When Si(001) covered by LuSi, with interfacial Ge is calculated with r2SCAN with HSE06 band edges (remark: this method failed its lab check), the electron barrier is 0.29 eV and the hole barrier is 0.83 eV. We ran r2SCAN with HSE06 band edges on HfSi on Si(110), with segregated P (remark: this method failed its lab check) and found that its electron barrier is 0.25 eV and its hole barrier is 0.86 eV.